Computed values

Ni2CuSn4 (R-3m) | PBEsol+DMFT | calculated band-gap energy: 0.00 eV
MgLaRu (P31m), neutral La vacancy, 27-atom cell, from the pure elements | HSE06 (remark: doubtful: it includes the strain energy of another functional's geometry) | defect formation energy: 3.66 eV
TiNi5Cu2 (100) (I4/mmm), 3.6 Å slab | GGA-PBEsol | electronic DOS in a window of about ±0.2 eV centered on the Fermi energy: 1.122 states/eV per atom
CaFeIrP2 (I-4m2), S-on-P substitution, site fraction 1/10 | HSE06 | electronic DOS in a window of about ±0.4 eV centered on the Fermi energy: 0.283 states/eV per atom